Computed values

Crystal; Symmetry; Theory; Relative mass increase Δm/m0 for the first Ni uptake step [%]
MoAl5La5SrO18; #99; r2SCAN; 6.8
WAl5O9; #147; r2SCAN; 15.2